| Formula | Case | Method | Remark | Result |
|---|---|---|---|---|
| protonolysis reaction Hf(NH2)2F2(g) + NH3(g) → Hf(NH2)3F(g) + HF(g) | - | CCSD(T)//ωB97X-D3(BJ) | the same calculation in ωB97M-V missed its lab check on transition metals' reaction enthalpies | ΔH_rxn at 298 K 109.4 kJ mol⁻¹ |
| the reaction Al(N(CH3)2)2* + ZrBr4* → Al(N(CH3)2)2Br* + ZrBr3* on Al-terminated D023-ZrAl3(110) | - | rev-vdW-DF2 | - | length of the breaking Zr-Br bond in the transition state 4.24 Å; r(Al···Br) of the newly forming bond in the transition structure 3.04 Å; TS imaginary mode frequency with a frozen slab (absolute value) 57 cm⁻¹; net adsorbate charge at the transition state from Bader analysis -1.97 e; zero-point energy contribution to the forward activation barrier 0.00 eV |
| dissociation of Si3H8* into SiH3SiH2* and SiH3* on the Si-terminated TaSi2(10-12) slab precovered by N(CH3)2 at 3.9 per nm² | supercell area of 1.53 nm² | optB88-vdW//rev-vdW-DF2 | the same calculation in rev-vdW-DF2 missed its lab check on clean surfaces' barriers; the surface itself rearranges; the layer rearranges into a higher form than its reference, and a lower one may exist; only an estimate, as no saddle converged; it binds differently on the clean surface; the clean surface's value is doubtful | transition-state destabilization relative to the clean surface, both energies referenced to the gas (positive = less stable) 1.77 eV |
| shorted metal-ferroelectric-metal structure of Pca2_1 Hf0.5Zr0.5O2(001) with W(110) as top and bottom electrodes | 8 cation layers thick, ordered cation sublattice, bcc W matched to the film's in-plane cell, single-domain model with abrupt interfaces, polarization taken relative to cubic fluorite, Pt-substituted first electrode plane at the top interface, polarization pointing toward that interface | TASK on r2SCAN+rVV10 geometries | the same calculation in HSE06 missed its lab check; an electrode reconstructed | electron Schottky barrier height with polarization pointing away from the interface 2.11 eV; electron barrier Φe at the interface with positive bound polarization charge 3.59 eV; Φp (P pointing away from the interface) 3.29 eV; Schottky barrier for holes ΦBp (P toward the contact) 1.81 eV |
| α-cristobalite SiO2(101) with 4.9 single silanols per nm² | band of the antisymmetric C-H stretch of CH3 bonded to C (2 modes per cell) at the reacting site after the step O-MoCl4* + AlEt3 → O-MoEtCl3* + AlEt2Cl (earlier: MoCl5 binds at O-H and loses Cl as HCl), 1.6 nm² cell | PBEsol | another conformer than in r2SCAN+rVV10; the product may have lower forms | average bond length for the stretching mode 1.103 Å |
| interstitial Si near the interface of Si4O5N2 on Si(001) | 0.3 Å into the amorphous Si4O5N2 from interface 1, bonded to 1 N + 3 Si at charge +2, bonded to 1 O + 2 Si at charge -2 | HSE06 | one site in one model; includes a wider rearrangement of the stack; the defect moves or rebonds away from this site; not converged with the cell's size; a charge may be bound only by the small cell; this method missed its lab check | effective correlation energy U (negative for negative-U behavior), charge state 0 3.75 eV |
| periclase (MgO) | V_Mg center, total spin moment of 2 μB in the 0 charge state and 1 μB in the -1 charge state | HSE06 | the carrier changes its orbital on the way; from an extrapolated curve; such barriers missed their lab check, and real ones can be far lower | classical thermal barrier for hole capture from the 1D configuration-coordinate model, starting charge state -1 0.03 eV; hole capture barrier from Marcus theory (initial charge state -1) 0.03 eV |
| wurtzite CdSe (P63mc) with Br on 2.78% of the Se sites (4.9×10²⁰ cm⁻³) | periodic array of neutral dopants, at the undoped r2SCAN+rVV10 lattice, no spin-orbit coupling | TASK on r2SCAN geometries | not checked against measurements | height of the Fermi level above the conduction band bottom in the undoped crystal with the same free-electron density and a uniform neutralising background 0.964 eV |